First-principles data

Task: estimate the AM05+U result for zinc metasilicate (space group Amm2).
Answer: electron band mass 0.43 m_e

Task: estimate the DFT (PBEsol) result for NaSrGaF6 (space group P312).
Answer: electron band mass 0.56 m_e

Q: What does DFT (LDA) give for InAl4Sb3As2 (space group I-4m2)?
A: The electron band mass is 0.11 m_e.

Task: estimate the WC result for GeSbO2I (space group I4mm).
Answer: electron band mass 0.24 m_e